Computed values

amorphous oxide of Ga and Zn in the atomic ratio 1:1, metal atom (of those within 4 Å) whose 1s level changes most at an O vacancy (charge +2) by LAK ΔSCF on r2SCAN geometries (remark: not checked against measurements; a learned potential made the glass; without the cell's charged background, about 0.2 eV higher per unit of positive charge; some sites include a lasting rearrangement of the glass) -> Ga 2p ⟨ΔE_b⟩ over 9 Ga sites (zero at the mean Ga binding energy of the film without defects) 0.81 eV, Ga 2p CLS (min. of 9 Ga sites, site BE minus average Ga BE in the defect-free film) 0.43 eV, maximum ΔE_B(Ga 2p) over 9 Ga-occupied sites, referenced to the mean for Ga in the defect-free film 1.14 eV
a-In–Ga–Zn–O with cation ratio In:Ga:Zn = 2:3:1, Ga atom (with a share of the trapped electrons; neighbours O at 1.90, 1.96 and 2.01 Å; nearest metal Ga at 2.62 Å; 1.43 Å from the defect) at an O vacancy with one H 2.9 Å away (charge -1; as H on metal; the missing O was bonded to 1 In and 2 Ga; the metals nearest to the vacant site are Ga at 1.4 Å, Ga at 1.6 Å, In at 2.2 Å, Ga at 2.8 Å and Ga at 3.5 Å) by LAK ΔSCF on r2SCAN geometries (remark: not checked against measurements; a learned potential made the glass; metals trap two of the electrons, and in HSE06 such forms are almost never as stable as charge +1; without the cell's charged background, about 0.2 eV higher per unit of positive charge) -> Ga 2p core-level shift (CLS) from the mean Ga binding energy in the pristine film -0.14 eV